First-principles data

According to DFT (r2SCAN), orthorhombic Ag3PtF8 (#21) (remark: elastically unstable) has a D_calc of 5.29 g/cm³.
At the DFT (r2SCAN) level, orthorhombic Hf2TiC2 (#59) shows a D_calc of 10.1 g/cm³.
According to r2SCAN+rVV10, TeSO4 (C2/c) has a D_calc of 3.32 g/cm³.
At the DFT (r2SCAN) level, hexagonal La3GaCrS7 (#173) shows a D_calc of 4.60 g/cm³.